{"formula": "In4SSe5", "sg": "C2/m", "xc": "r2SCAN+rVV10", "Re εr at 633 nm wavelength": 11, "imaginary dielectric function ε2(633 nm)": 2.8}